{"compound": "PrOs4P12", "space_group": "Im-3", "method": "r2SCAN", "Pr 5d PDOS per atom integrated over occupied states": 2.1, "occupied Pr 5d band centre relative to E_F [eV]": -3.92, "Os 5d PDOS per atom integrated over occupied states": 7.2, "occupied Os 5d band centre relative to E_F [eV]": -2.43, "P 3p PDOS per atom integrated over occupied states": 3.4, "occupied P 3p band centre relative to E_F [eV]": -3.92}
{"compound": "ScHf2Pd4Si4", "space_group": "Immm", "method": "r2SCAN", "DOS(E_F) (with SOC) [per eV per atom]": 0.46}
{"compound": "Y3Zn3Al8", "space_group": "Immm", "method": "r2SCAN", "formation energy [eV/atom]": -0.40}
{"compound": "NaBaRhH6", "space_group": "F-43m", "method": "r2SCAN", "volume per atom [Å3/atom]": 13.1}
{"compound": "Li2U3V2O15", "space_group": "I41/amd", "method": "r2SCAN shifted to the HSE06 gap + SOC", "static refractive index n(0)": 1.94, "ε_∞": 3.77, "refractive index n (λ = 589 nm)": 2.00, "long-wavelength birefringence": 0.082, "birefringence value (Δn) at λ = 589 nm": 0.093, "constringence": 24}
{"compound": "KBePO4 (potassium beryllium phosphate)", "space_group": "Pna21", "method": "r2SCAN shifted to the HSE06 gap", "energy at which direct absorption first reaches 1 per micrometre [eV]": 8.48, "calculated E_onset − E_g [eV]": 1.27, "energy at which direct absorption first reaches 10 per micrometre [eV]": 9.20, "α_direct at λ = 589 nm [per μm]": 0.00, "photovoltaic efficiency limit of a 0.5 μm film from direct optical transitions [%]": 0.0}
{"compound": "BaSn3Sb2", "space_group": "C2/m", "system": "Mössbauer signal from 119Sn nuclei", "method": "r2SCAN+rVV10", "average isomer shift relative to CaSnO3 or SnO2 [mm/s]": 2.64}
{"compound": "RbBi3S5", "space_group": "Pnma", "method": "r2SCAN+rVV10", "average Bader volume of Rb [Å3]": 29.3, "average Bader volume of Bi [Å3]": 22.5, "average Bader volume of S [Å3]": 31.0}